First-principles data

According to r²SCAN+rVV10, an O atom (in C9H17HfN2O3; bonded to C and O) of the adsorbed product of the step O-Hf(C5H5)(NMe2)2* + O3 → O-Hf(NMe2)2(C5H5O3)* (earlier: HfCp(NMe2)3 binds at O-H and loses NMe2 as HNMe2) on α-cristobalite SiO2(101) slab with single (Q3) silanols at a coverage of 4.9 nm⁻² (adsorbed at a surface density of 0.61 × 10¹⁴ per cm²) (remark: the product may have lower forms) has a bond length O-C of 1.44 Å, a bond length O-O of 1.45 Å and a height above the adsorbate-free surface's top heavy atom of 2.3 Å.

At the r²SCAN+rVV10 level, an O atom (in C2HF3O2; bonded to C, and to Si of the surface) of reacted CF3COOH (inserted into a surface Si-Si bond) on Si(100)-(2×1):H with H–Si–Si–H dimers (adsorbed at a surface density of 0.85 × 10¹⁴ per cm²) (remark: other products may be lower) shows a bond length O-C of 1.40 Å, a bond length O-Si (to the surface) of 1.67 Å and a height above the adsorbate-free surface's top heavy atom of 1.2 Å.

According to r²SCAN+rVV10, an O atom (in C4O4W; bonded to C) of the adsorbed product of the step W(CO)5* → W(CO)4* + CO* (earlier: W(CO)6 dissociates at its bond to CO) on pristine molybdenum (110) substrate (adsorbed at a surface density of 0.89 × 10¹⁴ per cm²) (remark: the product may have lower forms) has a bond length O-C of 1.14 Å and a height above the adsorbate-free surface's top heavy atom of 4.9 Å.

According to r²SCAN+rVV10, an O atom (in C6H18HfN3O3; bonded to C, O and Hf) of the adsorbed product of the step O-Hf(NMe2)3* + O3 → O-Hf(NMe2)2(NMeCH2-OOOH)* (earlier: Hf(NMe2)4 binds at O-H and loses NMe2 as HNMe2) on OH-terminated m-HfO2(-111) (terminal OH: 2.3 nm⁻², bridging OH: 2.3 nm⁻²) (adsorbed at a surface density of 0.76 × 10¹⁴ per cm²) (remark: the product may have lower forms) has a bond length O-C of 1.45 Å, a bond length O-O of 1.49 Å, a bond length O-Hf of 2.36 Å and a height above the adsorbate-free surface's top heavy atom of 1.8 Å.

According to r²SCAN+rVV10, an O atom (in C6H15O3Si; bonded to C and Si; one of 2 alike) of reacted Si(OEt)4 (split into C6H15O3Si (on Ir and O) and C2H5O (on Ir)) on Ir(111), with a quarter layer of O in fcc hollows (2×2) (coverage 0.98 per nm²) (remark: other products may be lower) has a bond length O-C of 1.42 Å, a bond length O-Si of 1.63 Å and a height above the adsorbate-free surface's top heavy atom of 2.6 Å.

At the r²SCAN+rVV10 level, an O atom (in CO; bonded to C; one of 2 alike) of the adsorbed product of the step Co(C5H5)(CO)* → Co(C5H5)* + CO* (earlier: CoCp(CO)2 dissociates at its bond to CO) on pristine ruthenium (0001) substrate (adsorbed at a surface density of 0.99 × 10¹⁴ per cm²) (remark: not fully relaxed in its magnetic state; may be in another magnetic state; the product may have lower forms) shows a bond length O-C of 1.15 Å and a height above the adsorbate-free surface's top heavy atom of 3.1 Å.

At the r²SCAN+rVV10 level, an O atom (bonded to C, and to Ti of the surface) of intact adsorbed benzaldehyde on clean (100) surface of TiN (adsorbed at a surface density of 0.86 × 10¹⁴ per cm²) shows a bond length O-C of 1.34 Å, a bond length O-Ti (to the surface) of 1.95 Å and a height above the adsorbate-free surface's top heavy atom of 2.0 Å.

According to r²SCAN+rVV10, an O atom (in C2H6AlO3; bonded to C and O; accepting an H bond from O) of the adsorbed product of the step O-AlMe2* + O3 → O-AlMe(CH2-OOOH)* (earlier: AlMe3 monomer binds at O-H and loses Me as CH4) on hydroxyl-terminated α-Al2O3(0001) at a bridging OH coverage of 15.3 nm⁻² (adsorbed at a surface density of 0.73 × 10¹⁴ per cm²) (remark: the product may have lower forms) has a bond length O-C of 1.44 Å, a bond length O-O of 1.47 Å, a hydrogen-bond length from H to its acceptor (accepted from O) of 1.88 Å and a height above the adsorbate-free surface's top heavy atom of 2.7 Å.

According to r²SCAN+rVV10, an O atom (in C10H14IrO4; bonded to C and Ir; one of 4 alike) of the adsorbed product of the step N-H* + Ir(acac)3 → N-Ir(acac)2* + Hacac on β-Si3N4(0001) with 6.0 NH2 and 6.0 NH per nm² (coverage 0.67 per nm²) (remark: the product may have lower forms) has a bond length O-C of 1.27 Å, a bond length O-Ir of 2.02 Å and a height above the adsorbate-free surface's top heavy atom of 1.5 Å.

According to r²SCAN+rVV10, an O atom (bonded to C) of gaseous acetaldehyde (MeCHO) (free molecule) has a bond length O-C of 1.20 Å.

According to r²SCAN+rVV10, an O atom (bonded to C, and to Mg of the surface; one of 2 alike) of intact adsorbed CO2 on clean (100) surface of MgO (adsorbed at a surface density of 0.71 × 10¹⁴ per cm²) has a bond length O-C of 1.24 Å, a bond length O-Mg (to the surface) of 2.14 Å and a height above the adsorbate-free surface's top heavy atom of 2.0 Å.

At the r²SCAN+rVV10 level, an O atom (bonded to C, and to W of the surface) of intact adsorbed CO on bare W(110) (coverage 0.88 per nm²) shows a bond length O-C of 1.26 Å, a bond length O-W (to the surface) of 2.20 Å and a height above the adsorbate-free surface's top heavy atom of 2.2 Å.